Q: What does DFT (LDA) give for YBa<sub>3</sub> (space group P4/mmm, #123)?
A: The calculated band-gap energy is 0.00 eV.

Task: estimate the mTASK result for Ga<sub>4</sub>SiO<sub>8</sub> (space group C2/m, #12).
Answer: calculated band-gap energy 4.66 eV